Computed values

Q: What does r2SCAN give for the S interstitial in V3N2 (R-3c) (remark: with one N atom pushed out of its site)?
A: The partial atomic volume of a single added S atom is 14.8 Å3.

Task: estimate the r2SCAN result for Gd3ScO (Pm-3m).
Answer: calculated density 7.42 g/cm^3, decomposition energy (negative if stable) 116 meV atom⁻¹, cohesion energy 4.96 eV per atom and density of states at the Fermi level 0.98 per eV per atom

Task: estimate the r2SCAN result for a (10-11)-oriented Ca3Cu2Al7 surface (R-3m) (remark: on (10−11), next to Ca).
Answer: ΔE‡_diss from H2(g) (r²SCAN) 0.169 eV, dissociation barrier of adsorbed H2 (r2SCAN) 0.27 eV and TS energy for H2 bond scission calculated with the r2SCAN meta-GGA 0.17 eV

Q: What does r2SCAN give for a (10-13)-oriented Ni2Si3 surface (P63/mmc)?
A: The r2SCAN-calculated energy of nondissociative adsorption of H2O is -0.70 eV.